DFT results

harmonic transition-state theory on optB88-vdW//rev-vdW-DF2 gives the reaction Si3H8* → SiH3SiHSiH3* + H* on Si-terminated CoSi2(111) precovered with 6.3 CH2CHCH2 per nm² (1.12 nm² surface supercell) (remark: the same calculation in rev-vdW-DF2 missed its lab check on clean surfaces' barriers; the surface itself rearranges; an adsorbed state may be short-lived; the search may have missed a lower arrangement of the layer; the barrier may be too low, as DFT didn't follow the whole path) a common logarithm of the rate constant of the back reaction in s⁻¹ per site, at 300 °C and unit coverages of 3.5.

harmonic transition-state theory on RPBE//rev-vdW-DF2 predicts that the formation of Mo(CO)₄* and CO* from Mo(CO)₅* on (101̄1)-oriented hexagonal MoSi₂ with a terminating Si layer has a common logarithm of the rate constant of the back reaction in s⁻¹ per site, at 300 °C and unit coverages of 0.2.

harmonic transition-state theory on RPBE//rev-vdW-DF2 gives the reaction Al(CH3CH(CH2)CH3)(Cp)* → Al(CH3CH(CH2)CH3)* + (Cp)* on Al-terminated θ-CuAl2(001) (remark: the path may not begin at the reactant's pose; no saddle was found on the path) a common logarithm of the rate constant of the back reaction in s⁻¹ per site, at 300 °C and unit coverages of 8.3.

harmonic transition-state theory on RPBE//rev-vdW-DF2 predicts that Al–amidinate cleavage on Al/Co-terminated CoAl(110) (Al(CH<sub>3</sub>CH(CH<sub>2</sub>)CH<sub>3</sub>)2(Me-amd)* → Al(CH<sub>3</sub>CH(CH<sub>2</sub>)CH<sub>3</sub>)2* + Me-amd*) (Me-amd: N,N'-dimethylacetamidinate) has a common logarithm of the rate constant of the back reaction in s⁻¹ per site, at 300 °C and unit coverages of 5.3 and a log10 of the reactive sticking probability at 300 °C of -15.2.

harmonic transition-state theory on optB88-vdW//rev-vdW-DF2 gives the reaction HCl* → Cl* + H* on Rh(111) precovered with 6.0 N per nm² (1.01 nm² cell) (remark: the same calculation in rev-vdW-DF2 missed its lab check on clean surfaces' barriers; the layer rearranges into a lower form than its reference; the layer has a lower arrangement that the search missed) a common logarithm of the rate constant of the back reaction in s⁻¹ per site, at 300 °C and unit coverages of 8.4.

harmonic transition-state theory on optB88-vdW//rev-vdW-DF2 predicts that the conversion of adsorbed Mo(CH<sub>3</sub>)F<sub>5</sub> and adsorbed hydrogen into adsorbed MoF<sub>5</sub> and adsorbed CH<sub>4</sub> on Mo(110) (remark: the same calculation in rev-vdW-DF2 missed its lab check on barriers; only an estimate, as no saddle converged; a reactant or product has no intact minimum) has a common logarithm of the rate constant of the back reaction in s⁻¹ per site, at 300 °C and unit coverages of -3.9.

harmonic transition-state theory on RPBE//rev-vdW-DF2 predicts that the breakup of surface-bound SiFI₂ into surface-bound SiI₂ and F fragments on (021)-oriented, Si-terminated C49 TiSi₂ (crystal axes chosen so that a < c < b) (remark: an adsorbate has partly split; the surface itself rearranges; only an estimate, as no saddle converged) has a common logarithm of the rate constant of the back reaction in s⁻¹ per site, at 300 °C and unit coverages of 5.4.

harmonic transition-state theory on RPBE//rev-vdW-DF2 predicts that dissociation of adsorbed NH<sub>3</sub> into NH<sub>2</sub>* and H* on Al-terminated Al<sub>3</sub>Ta(110) (remark: a lower minimum than the products' lies just after the saddle) has a common logarithm of the rate constant of the back reaction in s⁻¹ per site, at 300 °C and unit coverages of 1.4.